First-principles data

Fe2Ni5Pt in P4/mmm, no. 123, [001] axis strained uniaxially by -0.5%
functional: PET-OMat-S (machine-learned potential)
E_strained − E_unstrained: 0.139 meV atom⁻¹
axial stress under uniaxial loading (tensile positive): -0.734 GPa

O6Si2Sn in C2, no. 5, -2.4% biaxial strain parallel to (010)
functional: DFT (PBE)
E_strained − E_unstrained: 5.363 meV atom⁻¹
average of the two in-plane principal stresses (tension taken as positive): -2.283 GPa

Ga4Se3Te in P3m1, no. 156, ε = +2.4% along [11-20], all other strain components zero
functional: SevenNet-l3i5+D3(BJ) (machine-learned potential)
E_strained − E_unstrained: 2.911 meV atom⁻¹
axial stress under uniaxial loading (tensile positive): 1.458 GPa

Sn9Si7 in Cm, +2.4% biaxial strain in the (001) plane
functional: r2SCAN meta-GGA
E_strained − E_unstrained: 9.778 meV atom⁻¹
average of the two in-plane principal stresses (tension taken as positive): 2.225 GPa

GaAl3N4 in Pm, +2.25% biaxial strain in the (001) plane
functional: DFT (PBEsol)
E_strained − E_unstrained: 13.00 meV atom⁻¹
average of the two in-plane principal stresses (tension taken as positive): 8.570 GPa

MoS4W in P-6m2, no. 187, +3% biaxial strain parallel to (0001)
functional: PBE+D3(BJ)
E_strained − E_unstrained: 26.14 meV atom⁻¹
average of the two in-plane principal stresses (tension taken as positive): 7.887 GPa

HfO2 in P42/nmc, no. 137, -1.5% biaxial strain parallel to (001)
functional: DFT (PBEsol)
E_strained − E_unstrained: 10.02 meV atom⁻¹
average of the two in-plane principal stresses (tension taken as positive): -9.716 GPa

GaTe, sheet, +1% uniaxial strain in its plane, at right angles to a shortest lattice vector
functional: DFT (PBEsol)
E_strained − E_unstrained: 0.413 meV atom⁻¹
σ2D (uniaxial, tensile positive): 0.515 N/m